Computed values

With HSE06 on r²SCAN geometries, we obtain for an O atom (bonded to 1 In and 2 Ga; 3.25 Å from the defect) at interstitial H (charge +1; as a hydroxyl; nearest metals Ga at 2.4 Å, In at 2.6 Å, Ga at 2.7 Å, In at 2.7 Å and Ga at 2.8 Å) in amorphous In-Ga oxide (In:Ga = 2:1) (remark: such values missed their lab check; a learned potential made the glass) a NQCC C_Q for ¹⁷O of 5.39 MHz.

Calculations on an O atom (bonded to 3 Ga; 2.94 Å from the defect) at an O vacancy (charge 0; the missing O was bonded to 1 In and 2 Ga; nearest metals Ga at 1.6 Å, Ga at 2.1 Å, In at 2.2 Å, Ga at 3.0 Å and Ga at 3.3 Å) in amorphous In-Ga mixed oxide with a molar In-to-Ga ratio of 1:5 with LAK on r²SCAN geometries (remark: such values missed their lab check; a learned potential made the glass) yield a NQCC C_Q for ¹⁷O of 4.92 MHz.

Calculations on an O atom (bonded to 3 Ga at 1.87 to 2.02 Å) in amorphous In-Ga mixed oxide with a molar In-to-Ga ratio of 1:2 (defect-free quenched configuration #6) with r²SCAN with semicore states (remark: such values missed their lab check; a learned potential made the glass) yield a NQCC C_Q for ¹⁷O of 5.35 MHz.

Calculations on an O atom (bonded to 2 In and 1 Ga; 3.73 Å from the defect) at an O vacancy (charge +2; the missing O was bonded to 1 Ga and 2 Zn; nearest metals Zn at 2.2 Å, Ga at 2.7 Å, Zn at 2.8 Å, Zn at 3.0 Å and Ga at 3.5 Å) in InGaZnO$_{4}$ quenched into the amorphous state at 3 K ps⁻¹ with LAK on r²SCAN geometries (remark: such values missed their lab check; a learned potential made the glass; includes a lasting rearrangement of the glass) yield a NQCC C_Q for ¹⁷O of 4.02 MHz.